1. the gas-phase dissociative ionization e⁻ + ZrCpMe2 → ZrCpMe⁺ + CH3 + 2 e⁻: r2SCAN-D4//ωB97X-D3(BJ) (remark: not checked against measurements) thermochemical threshold energy at 0 K 8.54 eV
2. gas-phase dissociative ionization e⁻ + GaCl2(dmp) → GaCl(dmp) + Cl⁺ + 2 e⁻, dmp: 3-dimethylaminopropyl: ωB97M-V//ωB97X-D3(BJ) (remark: not checked against measurements) thermochemical threshold energy at 0 K 17.68 eV
3. the gas-phase dissociative electron attachment e⁻ + Si(iBu)F2 → Si(iBu)F⁻ + F: ωB97M-V//ωB97X-D3(BJ) (remark: not checked against measurements) thermochemical threshold energy at 0 K 4.67 eV
4. ZnH⁺ formation from gas-phase ZnHBr (e⁻ + ZnHBr → ZnH⁺ + Br + 2e⁻): PBE0-D3(BJ)//ωB97X-D3(BJ) (remark: not checked against measurements) thermochemical threshold energy at 0 K 11.95 eV
5. dissociative attachment process e + SnF3Br → F⁻ + SnF2Br in the gas phase: B2GP-PLYP-D3(BJ)//ωB97X-D3(BJ) (remark: not checked against measurements) thermochemical threshold energy at 0 K 1.15 eV
6. gas-phase EI fragmentation pathway Si(O)H + e⁻ → SiO + H⁺ + 2e⁻: B2GP-PLYP-D3(BJ)//ωB97X-D3(BJ) (remark: not checked against measurements) thermochemical threshold energy at 0 K 14.48 eV
7. the gas-phase dissociative electron attachment e⁻ + CuCp(PMe3) → Cu(PMe3)⁻ (as loosely held pieces) + Cp: ωB97M-V//ωB97X-D3(BJ) (remark: not checked against measurements) thermochemical threshold energy at 0 K 3.15 eV
8. gas-phase dissociative ionization e⁻ + Mo(NtBu)2(NH2) → Mo(NtBu)2 + NH2⁺ + 2 e⁻: B2GP-PLYP-D3(BJ)//ωB97X-D3(BJ) (remark: not checked against measurements; a ground state's spin is unsure) thermochemical threshold energy at 0 K 15.23 eV
9. GaF(NH2)⁺ formation from gas-phase GaF2(NH2) (e⁻ + GaF2(NH2) → GaF(NH2)⁺ + F + 2e⁻): r2SCAN-D4//ωB97X-D3(BJ) (remark: not checked against measurements) thermochemical threshold energy at 0 K 13.30 eV
10. gas-phase dissociative electron attachment e⁻ + SiH2(OMe) → SiH2 + OCH3⁻: ωB97M-V//ωB97X-D3(BJ) (remark: not checked against measurements) thermochemical threshold energy at 0 K 2.09 eV
11. gas-phase reaction e + AlBr → Br⁺ + Al + 2e: ωB97M-V//ωB97X-D3(BJ) (remark: not checked against measurements) thermochemical threshold energy at 0 K 16.24 eV
12. dissociative attachment process e + CHF2OCH3 → F⁻ + CH3OCHF in the gas phase, parent molecule: difluoromethyl methyl ether: B2GP-PLYP-D3(BJ)//ωB97X-D3(BJ) (remark: not checked against measurements) thermochemical threshold energy at 0 K 1.85 eV
13. gas-phase dissociative electron attachment e⁻ + Hf(OMe)4(PH3) → Hf(OMe)3(PH3)⁻ (as loosely held pieces) + OCH3: B2GP-PLYP-D3(BJ)//ωB97X-D3(BJ) (remark: not checked against measurements) thermochemical threshold energy at 0 K 4.83 eV
14. dissociative electron capture by gaseous BF(NH2)2 to give B(NH2)2⁻ and atomic fluorine: r2SCAN-D4//ωB97X-D3(BJ) (remark: not checked against measurements) thermochemical threshold energy at 0 K 7.15 eV
15. gas-phase ion-pair formation e⁻ + InMeBr2 → InBr2⁻ + CH3⁺ + e⁻: B2GP-PLYP-D3(BJ)//ωB97X-D3(BJ) (remark: not checked against measurements) thermochemical threshold energy at 0 K 8.97 eV
16. gas-phase dissociative electron attachment e⁻ + HfF3(NMe2) → HfF3 + NMe2⁻: B2GP-PLYP-D3(BJ)//ωB97X-D3(BJ) (remark: not checked against measurements) thermochemical threshold energy at 0 K 3.73 eV